Calculated properties

DFT (PBEsol) predicts that Ta2CuAl5 in P4/mmm has a single-crystal elastic constant C33 of 255.9 GPa, a single-crystal elastic constant C44 of 97.96 GPa, a Poisson's ratio νH in the Hill approximation of 0.249, a polycrystalline longitudinal sound velocity of 5.804 km s⁻¹, a polycrystalline transverse sound velocity of 3.357 km s⁻¹ and an elastic Debye temperature θD of 446.2 K. BEEF-vdW predicts that SrPt2Au3 in P6/mmm has a single-crystal elastic constant C33 of 200.9 GPa, a single-crystal elastic constant C44 of 40.06 GPa, a Poisson's ratio νH in the Hill approximation of 0.333, a polycrystalline longitudinal sound velocity of 3.293 km s⁻¹, a polycrystalline transverse sound velocity of 1.648 km s⁻¹ and an elastic Debye temperature θD of 198.3 K. DFT (PBEsol) predicts that RbAgS in P6_3/mmc has a single-crystal elastic constant C33 of 42.89 GPa, a single-crystal elastic constant C44 of 15.75 GPa, a Poisson's ratio νH in the Hill approximation of 0.269, a polycrystalline longitudinal sound velocity of 3.664 km s⁻¹, a polycrystalline transverse sound velocity of 2.061 km s⁻¹ and an elastic Debye temperature θD of 230.1 K. DFT (PBEsol) predicts that HfTa2N in P4/nmm has a single-crystal elastic constant C33 of 371.4 GPa, a single-crystal elastic constant C44 of 89.51 GPa, a Poisson's ratio νH in the Hill approximation of 0.332, a polycrystalline longitudinal sound velocity of 4.704 km s⁻¹, a polycrystalline transverse sound velocity of 2.360 km s⁻¹ and an elastic Debye temperature θD of 320.8 K.